Simulation summary

Calculations on an Er substitutional on Al (ErAl) in Al$_2$MgO$_4$ spinel with DD-RSH-CAM (remark: this charge state isn't settled) yield a closest erbium–oxygen distance, charge state +2 of 2.08 Å, a Δr(Er) from the lattice site, q = +2 of 0.36 Å, a closest erbium–oxygen distance, charge state +1 of 2.08 Å, a Δr(Er) from the lattice site, q = +1 of 0.07 Å, a closest erbium–oxygen distance, charge state 0 of 2.17 Å and a Δr(Er) from the lattice site, q = 0 of 0.00 Å.